Computed values

| crystal | case | theory | remark | quadrupole coupling C_Q of ¹⁷O [MHz] |
|---|---|---|---|---|
| low-density a-InGaZnO4 (ρ = 5.24 g/cm³) | O atom (bonded to 3 In; 1.97 Å from the defect) at an O vacancy (charge +2; the missing O was bonded to 3 In and 1 Zn; nearest metals In at 2.4 Å, In at 2.6 Å, Zn at 2.8 Å, In at 3.2 Å and Zn at 3.3 Å) | LAK on r2SCAN geometries | such values missed their lab check; a learned potential made the glass; includes a lasting rearrangement of the glass | 4.62 |